ordered Ge₀.₄Si₀.₆ in C2/m, (001) surface, 10.6 Å film, hydrogen-capped / PBE0@PBE / theoretical band gap 2.6 eV
1T-TiSSe in P3m1, 2D form, 5 layers / rVV10 / cleavage energy 0.5 J/m²
ordered Sn₀.₂₅Si₀.₂₅Ge₀.₅ in Pm, Co-for-Si substitution (site 1 of 3), 1 in 6 / GGA-PBE / density of states within about 0.4 eV of the Fermi level 0.253 states/eV per atom
ordered SnSe₀.₅Te₀.₅ in P2₁/m / r2SCAN+rVV10 / lattice constant a 9.328 Å / lattice constant b 4.282 Å / lattice constant c 12.84 Å / density 6.173 g/cm³ / mean distance to the nearest neighbour 2.835 Å / β of the conventional cell 111.3 °
Si2CN4 in Aea2, (100) surface, 13.8 Å film / PBE0@PBE / theoretical smallest direct gap 5.903 eV
TaW₃Se₈ in P-6m2, neutral Se-on-W antisite (site 2 of 2), 36-atom cell / PBE+D3(BJ) / density of states within about 0.4 eV of the Fermi level 0.296 states/eV per atom
cubic antiperovskite Sr₃PbO / PBE+D3(BJ) (remark: doubtful) / shear modulus (Hill average) 36.08 GPa / Young's modulus (Hill average) 85.39 GPa / elastic constant C11 86.81 GPa / elastic constant C12 23.98 GPa / elastic constant C44 39.58 GPa / Poisson's ratio (Hill average) 0.183
ordered Ta₀.₅Nb₀.₅C in P4/mmm / LAK / density of states within about 0.4 eV of the Fermi level 0.321 states/eV per atom / energy of mixing from TaC and NbC in the Fm-3m structure -3.725 meV/atom
BN in Fmm2, 2D form, 1 layer / DFT-LDA / electron affinity 1.6 eV; vs measured: BN (cubic, F-43m): electron affinity = -0.3 eV
β-SiC, Ga-for-Si substitution, 1 in 16 / HSE06+D3(BJ) (remark: doubtful) / net spin moment of the cell 1 μB
ZrSSe in P3m1 / MACE-MPA-0+D3(BJ) (machine-learned potential) / volume 23 Å³ per atom
CdGeSe₃ in R3m, 2D form, 1 layer / optB86b-vdW (remark: doubtful) / work function 6.4 eV
Al₃NPAs in P3m1 / PET-OMAD-S+D3(BJ) (machine-learned potential) / volume 17 Å³ per atom
MnFe₂Co in Cmmm / PET-OMat-S (machine-learned potential) (remark: without LO-TO splitting) / highest zone-center phonon 295 cm⁻¹
cubic ZrN, P-for-N substitution, 1 in 16 / r²SCAN / substitution energy 3.2 eV
MoRe3S4Te4 in R3m, Bi substituting for Mo, 1 in 4 / GGA-PBEsol / density of states within about 0.4 eV of the Fermi level 0.298 states/eV per atom